Simulation summary

According to r²SCAN, a silicon substitutional on gallium next to a carbon substitutional on oxygen in monoclinic Ga2O3 (charge -1, on the O site with 4 Ga at 1.87 to 2.07 Å and the Ga site with 4 O at 1.84 to 1.87 Å) (remark: such values missed their lab check, which had only other elements) has an initial-state ΔBE(Ga 2p) vs. defect-free crystal (single atom at r = 2.5 Å from defect center) of -0.90 eV, an initial-state Ga 2p core-level shift (CLS) in binding energy vs. pristine bulk, mean over 2 atoms 2.6 Å from the defect centre of -0.96 eV and an initial-state ΔBE(Ga 2p) vs. defect-free crystal (single atom at r = 3.1 Å from defect center) of -0.07 eV. At the DD-PBE0 on HSE06 geometries level, an arsenic substitutional on hafnium in monoclinic HfO2 (charge -2, spin 1/2, about C1 symmetry, nucleus: As with 2 O at 1.85 to 1.86 Å, part of the defect and with the most spin) (remark: this charge is never the stable one; the isotropic part lacks core polarization) shows a Fermi contact hyperfine constant of ⁷⁵As of -149 MHz and an axial hyperfine interaction parameter b for ⁷⁵As (where A∥ = a + 2b) of 287 MHz. According to PBE0-D3(BJ), the gas-phase reaction Ga(OH)2 → Ga(OH) + OH (remark: not checked against measurements) has a ΔH_diss(298 K) of the bond of 212.2 kJ mol⁻¹ and an entropy of reaction at 298 K and 1 bar of 139 J/(mol K). According to HSE06 on r2SCAN geometries, an O atom (bonded to 4 Zn; 3.72 Å from the defect) at an O vacancy holding two H (charge 0; as two H on metals; the missing O was bonded to 2 In and 2 Zn; nearest metals Zn at 1.9 Å, Zn at 2.3 Å, In at 2.4 Å, In at 2.6 Å and Zn at 2.7 Å) in amorphous indium zinc oxide with an atomic In:Zn ratio of 1:3 (remark: such values missed their lab check; a learned potential made the glass; includes a lasting rearrangement of the glass) has a ¹⁷O quadrupolar coupling constant C_Q of -0.49 MHz. According to harmonic transition-state theory on rev-vdW-DF2, the reaction CHCHCHCHCH* + O* → CHCHCHCHC* + OH* on Ru(10-11) (remark: this method missed its lab check on barriers) has a log10 k_fwd (s⁻¹ per site, unit coverages) at 200 °C of 0.5, a log10 k_fwd (s⁻¹ per site, unit coverages) at 300 °C of 2.7, a log10 k_fwd (s⁻¹ per site, unit coverages) at 400 °C of 4.3 and a lg(k_rev/s⁻¹) at 300 °C, site-normalised, unit coverages of 1.9. At the r2SCAN on r2SCAN+rVV10 geometries level, the reaction Mg-O + H2O → Mg-OH + H-O of one molecule with one Mg-O bond in CaMgSi2O6 (amorphous) (at one 2.02 Å bond picked for a low transition state and for a low product, with the attacked Mg bonded to 5 O, and the leaving O to 1 Si, 1 Mg and 1 Ca at angles of 88° and 118° to the bond) (remark: barely checked against measurements; a learned potential made the glass; other bonds change too; probably about 0.2 eV too low, to judge by coupled cluster on molecules; the search is unsure in glasses with a metal; includes the molecule's move from another atom, where it may react more easily; the attacked bond doesn't fully break) shows a reaction barrier measured from the molecule's most stable state beside the bond of 0.32 eV. According to PBEsol on HSE06 geometries, a vacancy of O next to a vacancy of O in α-Al2O3 [R-3c] (charge +1, spin 1/2, about Ci symmetry, nucleus: Al with 5 O at 1.84 to 1.95 Å, with the most spin, mean of 2 alike) (remark: the isotropic part lacks core polarization) has a ²⁷Al isotropic hyperfine coupling constant of 136 MHz and an axial part b of the aluminum-27 hyperfine interaction (A∥ = A_iso + 2b) of 10.5 MHz. According to ωB97M-V/C-PCM//B3LYP-D4, the process H2O2 + InCl2(SbH2)(H2O) → H2O + InCl2(OSbH2)(H2O) in the aqueous phase (undissociated molecules at 1 mol/L in pure water, no explicit solvent) (remark: checked against only a few measurements) has a Δ_rG(25 °C) of -264.0 kJ mol⁻¹. At the r²SCAN level, polar orthorhombic HfO2 (space group Pca2_1) with 12.5% of the cations replaced by Ga and 12.5% by Nb (stress-free, one quasi-random Hf24Ga4Nb4O64 cell, uniform polarization reversal through the tetragonal structure) (remark: not checked against measurements; the tetragonal structure is distorted) shows a ferroelectric switching barrier of 13.2 meV per formula unit, a ΔE(reversed − initial), same dopant site occupancy of -12.4 meV per formula unit and a ½ΔP on switching, c-axis component of 30.5 μC cm⁻². At the LAK on r2SCAN geometries level, an O atom (bonded to 1 In, 2 Ga and 1 Zn; to 1 In, 1 Ga and 1 Zn without the defect; 2.75 Å from the defect) at an O vacancy holding two H (charge +2; as one H on metal and a hydroxyl; the missing O was bonded to 1 In, 1 Ga and 2 Zn; nearest metals Ga at 1.8 Å, Zn at 2.1 Å, In at 2.3 Å, Zn at 2.5 Å and Zn at 3.3 Å) in amorphous InGaZnO4 (cooled at 270 K/ps) (remark: such values missed their lab check; a learned potential made the glass) shows a ¹⁷O quadrupolar coupling constant C_Q of 3.03 MHz. According to RPBE, Si on Co's site in Co [Fm-3m] (remark: this method missed its lab check) has a triply degenerate eigenvalue of the elastic dipole tensor (> 0 for dilatation of the crystal) of -1.0 eV. According to rev-vdW-DF2, the AlH2(N,N′-dimethylacetamidinato) adsorbate on Al/Sc-terminated Al3Sc(111) (Me-amd: N,N'-dimethylacetamidinate) (remark: some starts fell apart, so it may be short-lived) has a ZPE change on adsorption of 0 eV, a q_Bader(ads) of -1.77 e, a work function change upon adsorption at one adsorbate per 1.16 nm² of -0.47 eV and a maximum harmonic vibrational wavenumber of the adsorbate of 3023 cm⁻¹. According to r²SCAN, an O atom (neighbours Zn at 2.00 Å (which has 4 O), In at 2.08 Å (5 O), In at 2.10 Å (6 O), Zn at 2.39 Å (5 O); 2.55 Å from the defect) at an O vacancy holding two H (charge 0; as two H on metals; the missing O was bonded to 2 In and 2 Zn; nearest metals Zn at 1.9 Å, In at 2.1 Å, In at 2.2 Å, Zn at 3.0 Å and Zn at 3.3 Å) in amorphous In-Zn oxide (In:Zn = 1:2) (remark: not checked against measurements; a learned potential made the glass; with the core hole its sign may differ) has an O 1s XPS binding energy shift (initial-state approximation) referenced to the mean of all O sites in the defect-free film of -0.44 eV and an initial-state chemical shift of the O 1s XPS binding energy from the same atom's defect-free value of -0.59 eV. At the transition-state theory on optB88-vdW//r2SCAN+rVV10 level, the reaction C7H5O* + H2O → benzaldehyde + OH* at a full inhibitor layer of benzaldehyde (bound by benzaldehyde → C7H5O* + ½ H2; 2.0 per nm²) on clean tungsten (110) surface (1.48 nm² cell, gas at 10 Pa) (remark: r2SCAN+rVV10 missed its lab check on layers' densities and losses; includes a rearrangement of the surface) shows an Arrhenius E_a of the reaction from the adsorbed state at 250 °C of 0.26 eV and a log10 k_fwd (k_fwd in s⁻¹, adsorbed reactant) at 250 °C of 10.3. At the harmonic transition-state theory on r2SCAN+rVV10//rev-vdW-DF2 level, the ligand dissociation step Ta(cyclo[CCHCHCHCH])(CO)4(ad) → cyclo[CCHCHCHCH](ad) + Ta(CO)4(ad) on the Si-terminated (10-12) facet of TaSi2 (remark: the same calculation in rev-vdW-DF2 missed its lab check on barriers; the surface itself rearranges; the barrier may be far too high, as the path may not begin at the reactant's lowest pose) shows a log10 of the forward rate constant in s⁻¹ at 200 °C of 4.7, a log10 of the forward rate constant in s⁻¹ at 300 °C of 6.7, a log10 of the forward rate constant in s⁻¹ at 400 °C of 8.1 and a lg(k_rev/s⁻¹) at 300 °C, site-normalised, unit coverages of 1.8. According to scalar-relativistic r2SCAN, a free pair of neutral sodium and gold atoms (lowest electronic state found, spin-unrestricted) has a number of spin-up minus spin-down electrons with the atoms 1.4 Å apart of 0.00, a number of spin-up minus spin-down electrons with the atoms 1.5 Å apart of 0.00, a number of spin-up minus spin-down electrons with the atoms 1.6 Å apart of 0.00, a number of spin-up minus spin-down electrons with the atoms 1.8 Å apart of 0.00, a number of spin-up minus spin-down electrons with the atoms 2 Å apart of 0.00 and a number of spin-up minus spin-down electrons with the atoms 2.2 Å apart of 0.00.